Calculated properties

Within r²SCAN+rVV10 with HSE06 band edges, P213 RhSi(111) on P63/mmc WSe2(0001) (remark: this method failed a lab check: a barrier's change between two metals on one substrate) is found to have an electron barrier height of 0.610 eV and a hole barrier height of 0.805 eV.
Within HSE06+SOC, In0.875Al0.125P/MgS on In0.25Ga0.75As(110) is found to have a valence band offset (In₀.₈₇₅Al₀.₁₂₅P relative to MgS) of 2.04 eV, a calculated band gap E_g of In₀.₈₇₅Al₀.₁₂₅P of 1.70 eV and a calculated band gap E_g of MgS of 4.29 eV.